formula  symmetry  functional  optical absorption edge at 1 μm⁻¹ (direct transitions only) [eV]  calculated blueshift of the absorption onset from the bandgap [eV]  optical absorption edge at 10 μm⁻¹ (direct transitions only) [eV]  589 nm absorption coefficient due to k-conserving transitions [per μm]  limiting efficiency of a 0.5-micrometre-thick solar cell based on the direct absorption spectrum [%]
C$_{6}$H$_{14}$N$_{2}$O$_{9}$  C2/c, #15  r²SCAN+rVV10 shifted to the HSE06 gap  5.49  0.37  6.54  0.00  0.0
K3ZnH5  I4/mcm  r²SCAN shifted to the HSE06 gap  4.85  0.04  5.62  0.00  0.0
C$_{16}$H$_{16}$O$_{3}$  P$\bar{1}$, #2  r²SCAN+rVV10 shifted to the HSE06 gap  4.52  0.03  4.55  0.00  0.0
Ca$_{2}$AlVO$_{6}$  P2$_{1}$/c, #14  r²SCAN shifted to the HSE06 gap  3.12  0.13  3.38  0.00  3.3
SrSc$_{2}$O$_{4}$  Pnma, #62  r²SCAN shifted to the HSE06 gap  5.75  0.60  6.35  0.00  0.0
C$_{6}$H$_{22}$CuN$_{4}$O$_{8}$  P$\bar{1}$, #2  r²SCAN+rVV10 shifted to the HSE06 gap  5.82  1.82  5.86  0.00  0.0
RbAuBr$_{2}$  R$\bar{3}$m, #166  r²SCAN shifted to the HSE06 gap+SOC  4.89  0.73  6.02  0.00  0.0
Ag$_{2}$Co$_{2}$GeO$_{6}$  C2/m, #12  r²SCAN+U shifted to the HSE06 gap  3.74  0.75  4.08  0.00  0.4
YVO4  I41/amd  r²SCAN shifted to the HSE06 gap  4.85  0.36  5.24  0.00  0.0
AmPO4  P21/c  r²SCAN shifted to the HSE06 gap  3.39  0.06  3.46  0.00  1.6
Na$_{3}$CaB$_{5}$O$_{10}$  P$\bar{1}$, #2  r²SCAN shifted to the HSE06 gap  6.83  0.59  8.22  0.00  0.0
RbHgRhF$_{6}$  P312, #149  r²SCAN shifted to the HSE06 gap  3.66  0.12  3.97  0.00  0.6
Ba$_{2}$ZrSe$_{4}$  P2$_{1}$/m, #11  r²SCAN+rVV10 shifted to the HSE06 gap  2.97  0.21  3.44  0.00  4.7
Tl$_{3}$AgCr$_{4}$O$_{14}$  C2/c, #15  r²SCAN shifted to the HSE06 gap  2.86  0.01  2.92  0.00  6.2
Rb3GdBr6  C2  r²SCAN+rVV10 shifted to the HSE06 gap  5.68  0.08  6.93  0.00  0.0
CaFeAmO4  Cmc21  r²SCAN+U shifted to the HSE06 gap  2.85  0.05  3.01  0.00  6.3